Computed values

Task: estimate the DFT (PBEsol) result for Ta₃Cr₂MoCo₃Pt₃ (P1̄, no. 2).
Answer: mixing energy relative to TaMoCoPt and TaCrCoPt in the Pmmm structure 7.311 meV/atom, VRH Poisson's ratio 0.279, speed of sound (longitudinal, polycrystalline) 5.321 km s⁻¹, speed of sound (shear waves, polycrystal) 2.944 km s⁻¹ and θD from elastic constants 408.4 K